Calculated properties

Q: What does DFT-PBEsol give for InGaSe2 (Cc)?
A: The harmonic average of the effective mass of holes over crystal directions is 0.540 m_0, the shear modulus (VRH average) is 14.49 GPa, the E_Hill is 36.95 GPa, the Γ-point frequency of the computational cell's topmost phonon branch is 256.7 cm⁻¹, the Voigt-Reuss-Hill Poisson ratio ν_VRH is 0.275 and the vL (polycrystal) is 2.914 km s⁻¹.

Q: What does PBEsol+DMFT give for BaRuP (P4/nmm)?
A: The largest local d moment surviving at long times in the paramagnet is 0.046 Bohr magnetons, the largest instantaneous d-electron local moment is 1.425 Bohr magnetons and the quasiparticle mass enhancement 1/Z is 1.044.